DFT results

compound  system  functional  ground-state q_Bader(Y) [e]  Bader charge of Y with the core hole (hole charge included) [e]
bixbyite-phase Y2O3 (111) surface after fluorination (3.1 × 10¹⁴ bridging F atoms/cm²)  surface Y atom (bonded to 4 O and 2 F; 1.0 Å below the surface's top heavy atom; one of 3 alike)  r2SCAN on r2SCAN+rVV10 geometries  2.25  2.57